compound	symmetry	functional	a-axis length [Å]	unit-cell parameter c [Å]	density [g/cm^3]	mean nearest-neighbor separation [Å]	minimum distance from Ge to its nearest neighbors [Å]	longest Ge bond length in the first coordination shell [Å]
ordered ZrGe$_{0.5}$Si$_{0.5}$S	P$\bar{4}$m2, #115	GGA-PBEsol	3.560	7.990	5.695	2.610	2.517	2.819